DFT results

[Boltzmann equation in r2SCAN] Al2GaNa4Si3O12Cl (space group No. 9): relative coherence contribution to the lattice thermal conductivity at room temperature (BTE, r2SCAN) = 12.72 %, mean phonon Γ/ω (r2SCAN, 300 K) = 2.4 %
[Boltzmann equation in r2SCAN+rVV10] LiHgVO4 (space group P-421m): relative coherence contribution to the lattice thermal conductivity at room temperature (BTE, r2SCAN) = 14.39 %, r2SCAN+rVV10 anisotropy ratio (max/min) of the lattice thermal conductivity at room temperature = 3.48, lattice thermal conductivity along the least conductive direction at room temperature (BTE, r2SCAN) = 1.04 W/(m K), mean phonon Γ/ω (r2SCAN+vdW, 300 K) = 3.5 %, direction-averaged lattice contribution to the thermal conductivity at room temperature from Boltzmann transport theory at the r2SCAN level = 2.77 W/(m K)
[Boltzmann equation in r2SCAN] Sr2CaTeO6 (space group P21/c): relative coherence contribution to the lattice thermal conductivity at room temperature (BTE, r2SCAN) = 11.09 %, maximum-to-minimum directional phonon thermal conductivity ratio at room temperature from the r²SCAN functional = 1.17, minimum over directions of the r2SCAN lattice thermal conductivity (LTC) at room temperature = 2.50 W/(m K), mean phonon Γ/ω (r2SCAN, 300 K) = 2.5 %, direction-averaged lattice contribution to the thermal conductivity at room temperature from Boltzmann transport theory at the r2SCAN level = 2.69 W/(m K)
[Boltzmann equation in r2SCAN+rVV10] SnIn2ZnP4 (space group No. 121): relative coherence contribution to the lattice thermal conductivity at room temperature (BTE, r2SCAN) = 0.18 %, lattice thermal conductivity anisotropy ratio κ_max/κ_min at room temperature (BTE, r2SCAN) = 1.01, lattice thermal conductivity along the least conductive direction at room temperature (BTE, r2SCAN) = 39.51 W/(m K), average phonon linewidth-to-frequency ratio at room temperature from the Boltzmann transport equation with r2SCAN = 0.32 %, direction-averaged lattice contribution to the thermal conductivity at room temperature from Boltzmann transport theory at the r2SCAN level = 39.59 W/(m K)